r²SCAN+rVV10 run on AlMe2(OiPr) adsorbed on Mo(110), with half a layer of O in threefold hollows (2×1), intact molecule, surface coverage 0.89 nm^-2 (remark: at best metastable, as a reacted form is lower in r2SCAN+rVV10) finished: deformation energy of the substrate = 0.39 eV, E(adsorbate in adsorbed geometry) − E(relaxed free adsorbate) = 1.15 eV, interaction energy (E_int) of the distorted fragments, adsorbate and surface = -4.07 eV, nonlocal correlation contribution to the adsorption energy (dispersion) = -0.75 eV
transition-state theory on HSE06-D3(BJ)//r²SCAN+rVV10 run on hydroxylated m-ZrO2(-111) slab carrying 4.5 bridging OH per nm², reaction butanal → C4H8O* (in which its C bonds to the surface's O), 1.33 nm² supercell, gas pressure 10 Pa (remark: r2SCAN+rVV10 missed its lab check on sticking probabilities; a higher saddle may lie on the way; includes a rearrangement of the surface; no saddle was found; the product can fall back, so it assumes a further step that takes 1 s) finished: log10 of the net rate per site in s⁻¹ at 150 °C, ignoring competing reactions = 2.2, log10 of the net rate per site in s⁻¹ at 250 °C, ignoring competing reactions = -1.0, log10 of the net rate per site in s⁻¹ at 350 °C, ignoring competing reactions = -3.2, log10 of the net rate per site in s⁻¹ at 450 °C, ignoring competing reactions = -4.8
B2GP-PLYP-D3(BJ)//ωB97X-D3(BJ) run on the gas-phase ion-pair formation e⁻ + WF3(NH2) → WF2(NH2)⁺ + F⁻ + e⁻ (remark: not checked against measurements; a ground state's spin is unsure) finished: thermochemical reaction threshold ΔE(0 K) = 9.62 eV
HISS run on near-interfacial V_O defect with one N atom added, a-Al2O3 on a-InGaZnO4, 2.4 Å deep in a-InGaZnO4, measured from interface 1 (remark: one site in one model; a nearby site is lower; a lower state of another sort isn't counted; a lower structure may be missing; includes a wider rearrangement of the stack; its depth differs with its charge; not checked against measurements) finished: ΔE_pass relative to N2 molecules, E_F at mid-gap of a-InGaZnO4 (negative = exothermic) = 1.63 eV, ΔE_pass for NH3 → passivated defect + 3/2 H2, E_F at midgap of a-InGaZnO4 (negative = exothermic) = 2.85 eV
LDA on r²SCAN+rVV10 geometries run on Si in place of Ga at the 180° domain wall on (10-10) in wurtzite GaN, the zigzag inversion boundary IDB*, charge +1, one defect per 99 Å² of wall (remark: not checked against measurements; uncorrected for its images' field, which can attract the wall) finished: binding energy between defect and domain wall, E_b > 0 for attraction = 0.181 eV, defect energy offset between the two domains, magnitude = 0.000 eV
transition-state theory on r²SCAN+rVV10 run on a single Mo adatom on two layers of pseudomorphic Mo on W(110) (remark: not checked against measurements; the added element's arrangement is assumed) finished: adatom hop rate per path along the easy diffusion direction at 25 °C = 84 s⁻¹, adatom hop rate per path along the easy diffusion direction at 100 °C = 10000 s⁻¹, adatom hop rate per path along the easy diffusion direction at 250 °C = 2.5e+06 s⁻¹, adatom hop rate per path along the easy diffusion direction at 400 °C = 5.2e+07 s⁻¹
r²SCAN-D4//ωB97X-D3(BJ) run on gas-phase dissociative ionization e⁻ + Se(OMe) → Se⁺ + OCH3 + 2 e⁻ (remark: not checked against measurements) finished: thermochemical reaction threshold ΔE(0 K) = 12.11 eV
DFT (r2SCAN) run on cubic In2O3, N_i migration, path: the lowest for long-range travel, charge +3 (remark: a rival form or path lies close; not checked against measurements) finished: lowest principal value of the elastic dipole difference, saddle point minus orientation-averaged ground state (positive = expansive) = -8.0 eV, intermediate principal component of the activation elastic dipole, saddle point minus orientation-averaged ground state (positive if it expands the crystal) = -5.7 eV, ΔP_max, largest principal elastic dipole of the transition state after subtracting the orientation-averaged ground-state dipole (positive for dilatation of the crystal) = 3.5 eV
a mean-field microkinetic model on optB88-vdW//rev-vdW-DF2 (worse than guessing on published processes) run on thermal ALD of RuAl on Al-terminated RuAl(100) from Ru(acac)3, then Al(CH3CH(CH2)CH3)3, doses: 10 Pa for 2 s then 100 Pa for 10 s, with 5 s purges, acac: acetylacetonate (remark: this model missed its lab check; the model has no sink for the precursor's carbon, so any that stays limits growth; saturation is unsure, as dense layers rebuild the surface; no growth of RuAl, with solid C favoured; that may be false, as this functional puts deposition too far uphill; the co-reactant alone keeps depositing its own metal; not yet steady) finished: net growth per cycle of aluminum at a deposition temperature of 100 °C = 0.084 atoms/nm², net growth per cycle of ruthenium at a deposition temperature of 100 °C = 0.061 atoms/nm²
r²SCAN + Boltzmann transport (3- and 4-phonon and isotope scattering) run on baddeleyite-type HfO2, isotropic average (remark: not checked against measurements; the host's anharmonic force constants fit less well than usual) finished: lattice thermal conductivity (T = 300 K, boundary mean free path Λ_b = 20 nm) = 5.42 W/m·K, lattice thermal conductivity (T = 300 K, boundary mean free path Λ_b = 100 nm) = 8.49 W/m·K, lattice thermal conductivity (T = 300 K, boundary mean free path Λ_b = 1000 nm) = 11.7 W/m·K
RPBE-D3//r²SCAN+rVV10 run on thiophene adsorbed on amorphous SiO2 with 4.1 Si-CH3 per nm², intact molecule, surface coverage 0.69 nm^-2 (remark: not checked against measurements; one small patch, and a learned potential made the glass) finished: adsorption energy, defined as E(adsorbate/surface) − E(surface) − E(free adsorbate) = -0.56 eV
HSE06 on r²SCAN geometries run on amorphous InGaZnO4 quenched at 3 K/ps, In atom (bonded to 5 O; to 6 O without the defect; 1.89 Å from the defect) at an O vacancy (charge 0; the missing O was bonded to 2 In and 1 Zn; nearest metals Zn at 1.6 Å, In at 1.9 Å, In at 1.9 Å, Ga at 3.3 Å and Zn at 3.6 Å) (remark: such values missed their lab check, which had only other elements; a learned potential made the glass) finished: QCC C_Q for In-115 = 145 MHz
PBEsol ΔSCF on r²SCAN+rVV10 geometries run on hydroxylated α-Al2O3(0001), with 15.3 bridging OH per nm², Ga atom (bonded to 3 F, and to O of the surface) of intact adsorbed GaF3, coverage 0.73 per nm² (remark: its lab check passed, but had no case like this; its calibration, in a metal, may not carry over) finished: Ga 2p3/2 core-electron binding energy (CEBE) from the adsorbate-free substrate's vacuum level on a scale anchored to one measured line = 1122.87 eV
hybrid DFT (HSE06) run on C in place of Si close to the boundary between the SiO2 film and the 4H-SiC(1-100) substrate, 5.5 Å past interface 1 into 4H-SiC, position bonded to 4 carbon atoms (remark: one site in one model; shallow levels aren't counted) finished: charge state stable throughout the bandgap of 4H-SiC = 0.00 e
DFT (r2SCAN) run on Si [Fd-3m], ordered alloy with As on 1 of 8 Si sites, neutral Si7As cell of symmetry P-43m, in shear on (111) along [11-2], other stresses relaxed finished: elastic strain energy per atom at a shear strain of 1.4% = 0.4 meV per atom, elastic strain energy per atom at a shear strain of 3.5% = 2.2 meV per atom, elastic strain energy per atom at a shear strain of 7% = 7.4 meV per atom, elastic strain energy per atom at a shear strain of 10.5% = 15.4 meV per atom, elastic strain energy per atom at a shear strain of 14% = 25.7 meV per atom, elastic strain energy per atom at a shear strain of 17.5% = 39.3 meV per atom
DD-PBE0 on HSE06 geometries run on 4H-SiC, C-site F paired with C-site B, 4H polytype, charge +1, spin 1/2, on the quasi-cubic site of C and the quasi-cubic site of C, about C1 symmetry, nucleus: B with 4 Si at 1.87 to 1.96 Å, part of the defect, 4.9 Å from the atom with the most spin (remark: this charge is never the stable one) finished: ¹¹B Fermi contact term A_iso = -1.23 MHz, b(¹¹B) (A∥ = a + 2b) = 1.49 MHz, ¹¹B nuclear quadrupole coupling eQV_zz/h = 0.57 MHz, Voronoi spin population of the atom = 0.015 electrons
r²SCAN+rVV10//rev-vdW-DF2 run on reaction Rh(acac)(cod)(g) + 11 NH3(g) → Rh(s) + 11 HCN(g) + 2 CO(g) + 41/2 H2(g), acac: acetylacetonate, cod: 1,5-cyclooctadiene (remark: this method missed its lab check, putting depositions too far uphill) finished: reaction energy (electronic) = 30.43 eV, reaction free energy at 200 °C with each gas at 1 bar = 11.46 eV, reaction free energy at 300 °C with each gas at 1 bar = 8.52 eV, reaction free energy at 400 °C with each gas at 1 bar = 5.53 eV
optB86b-vdW on r²SCAN geometries run on TiC [Fm-3m], Cu interstitial (remark: not checked against measurements; it pushes an atom of C off its site) finished: E_sol(Cu) vs. bulk Cu = 5.52 eV
r²SCAN+rVV10 run on polar orthorhombic (Pca21) ZrO2 with In on 6.25% of the cation sites and compensating vacancies on 1.56% of the O sites, stress-free, one quasi-random Zr30In2O63 cell, uniform polarization reversal with oxygen crossing the cation planes, through Pbcm finished: mean anion displacement relative to the cations = 0.719 Å, average dynamical charge per anion along the switching path = -2.02 e
DFT (r2SCAN) run on amorphous In-Ga-Zn oxide (In:Ga:Zn = 5:1:3), In atom (bonded to 6 O at 2.12 to 2.34 Å), defect-free, quenched sample 1 (remark: such values missed their lab check, which had only other elements; a learned potential made the glass) finished: QCC C_Q for In-115 = -109 MHz, asymmetry parameter η of the electric field gradient tensor = 0.19
DD-PBE0 run on O interstitial in amorphous Ga2O3 (remark: a learned potential made the glass; not checked against measurements, and a related check on crystals missed) finished: σ of ε(0/-2) over sites = 0.21 eV, site-to-site standard deviation of the charge transition level ε(0/-2) relative to the VBM = 0.26 eV
HSE06 ΔSCF on r²SCAN geometries run on non-crystalline In–Ga–Zn oxide with [In]:[Ga]:[Zn] = 1:3:6, O atom (neighbours Ga at 1.83 Å (which has 4 O), Zn at 1.85 Å (3 O), Zn at 1.94 Å (3 O); 2.5 Å from the defect) at an O vacancy holding one H (charge +1; as H on metal; the missing O was bonded to 2 Ga and 1 Zn; nearest metals Ga at 1.8 Å, Zn at 2.3 Å, Ga at 2.3 Å, Zn at 3.1 Å and Ga at 3.1 Å) (remark: not checked against measurements; a learned potential made the glass; without the cell's charged background, about 0.2 eV higher per unit of positive charge) finished: oxygen 1s core-level binding energy minus its mean value in the film without defects = 0.35 eV
scalar-relativistic PBE0 run on single gas-phase pair of neutral La and Hg atoms, energies in the center-of-mass system, classical scattering by the repulsive branch of the lowest state identified (remark: not checked against measurements) finished: transport cross section at 100 eV = 5.99 Å², transport cross section at 300 eV = 3.91 Å², transport cross section at 1000 eV = 2.31 Å², transport cross section at 3000 eV = 1.30 Å²
B2GP-PLYP-D3(BJ)//ωB97X-D3(BJ) run on gas-phase dissociative electron attachment e⁻ + ScMe3 → ScMe2 + CH3⁻ (remark: not checked against measurements) finished: thermochemical reaction threshold ΔE(0 K) = 2.91 eV
PBE0-D3(BJ)//ωB97X-D3(BJ) run on gas-phase reaction GaF3 + CH3OH → Ga(CH3O)F2 + HF finished: enthalpy of reaction at 298 K = 17.9 kJ mol⁻¹
scalar-relativistic r²SCAN run on single gas-phase pair of neutral P and Te atoms, lowest electronic state found, head-on collision, vs. center-of-mass energy (remark: not checked against measurements) finished: r_min at 1 eV = 1.798 Å, r_min at 3 eV = 1.730 Å, r_min at 10 eV = 1.584 Å, r_min at 30 eV = 1.373 Å, r_min at 100 eV = 1.075 Å, r_min at 300 eV = 0.812 Å
r²SCAN + a Boltzmann size-effect model run on 9R Li [R-3m], (11-20)-oriented single crystal, current in the (11-20) plane at 90° to [1-100], completely diffuse boundary scattering at the surfaces (remark: not checked against measurements) finished: line resistivity at 295 K (5 nm CD, aspect ratio 1) = 32.7 uOhm cm, line resistivity at 295 K (10 nm CD, aspect ratio 1) = 20.3 uOhm cm, line resistivity at 295 K (20 nm CD, aspect ratio 1) = 14.2 uOhm cm
B2GP-PLYP-D3(BJ)//ωB97X-D3(BJ) run on N2⁺ + H + 2e⁻ channel in electron ionization of gaseous N2H, parent molecule: diazenyl radical (remark: not checked against measurements; the neutral has a lower form) finished: thermochemical reaction threshold ΔE(0 K) = 15.16 eV
DFT (r2SCAN) run on non-crystalline In–Ga–Zn oxide with [In]:[Ga]:[Zn] = 2:1:3, In atom (neighbours O at 2.15, 2.20, 2.20 and 2.30 Å; nearest metal Zn at 2.64 Å; 3.83 Å from the defect) with the most spin in its sphere at an O vacancy (charge +1; the missing O was bonded to 3 In and 1 Zn; nearest metals In at 2.3 Å, In at 2.4 Å, Zn at 2.5 Å, In at 2.8 Å and Ga at 3.0 Å) (remark: not checked against measurements; a learned potential made the glass; this method's Ga and In couplings were 30 to 70% too small in two measured radicals; the isotropic part lacks core polarization; this form is never the stable one in HSE06) finished: A_iso(¹¹⁵In) = 4747 MHz, A_min(¹¹⁵In) (hyperfine principal value of smallest magnitude) = 4644 MHz, ¹¹⁵In A-tensor principal value (middle by absolute value) = 4646 MHz, strongest principal hyperfine coupling to the indium-115 nucleus = 4952 MHz
rev-vdW-DF2 run on *TaNI2 + *H → *TaNI + *HI step over N-terminated ε-phase TaN(10-11) (remark: this method missed its lab check; only an estimate, as no saddle converged) finished: E_TS − E_IS, with the reactants adsorbed separately as the initial state = 2.48 eV
LAK on r²SCAN geometries run on GaN (P63mc) with Se on 2.78% of the N sites (1.2×10²¹ cm⁻³), periodic array of neutral dopants, at the undoped r2SCAN lattice, no spin-orbit coupling (remark: not checked against measurements) finished: carrier group velocity at the Fermi surface divided by that of the pristine host band, corrected for the array's zone folding = 0.99, unfolded spectral weight at the Fermi wave vector k_F = 93 %, Se character of the band at the Fermi surface = 0.7 %, host band weight on the substitution site before doping (at the Fermi surface) = 1.7 %
DFT (PBEsol) run on Li2Pd3B [P4_332], r2SCAN-optimized geometry finished: mean Fermi velocity v_F = 3.38 ×10⁵ m/s